First-principles data

Formula; System; Functional; Remark; Result
α-cristobalite SiO2(101) with 4.9 Q³ silanols/nm²; "N atom (in a molecule with no bond to the surface; bonded to 2 C and Hf; accepting an H bond from O; one of 3 alike) of intact adsorbed HfCp(NMe2)3, coverage 0.61 per nm²"; HSE06 ΔSCF on r²SCAN+rVV10 geometries; not checked against measurements; core-level N 1s binding-energy shift (relative to N bonded to 2 C and Hf in gaseous HfCp(NMe2)3, a mean over 3 such atoms) 0.78 eV
(0001)-oriented α-Al2O3 with its surface hydroxylated to 15.3 bridging OH per nm²; "N atom (in a molecule with no bond to the surface; bonded to 2 N; accepting an H bond from O) of intact adsorbed benzotriazole, coverage 0.73 per nm²"; PBEsol ΔSCF on r²SCAN+rVV10 geometries; not checked against measurements; core-level N 1s binding-energy shift (relative to N bonded to 2 N in gaseous benzotriazole) -1.28 eV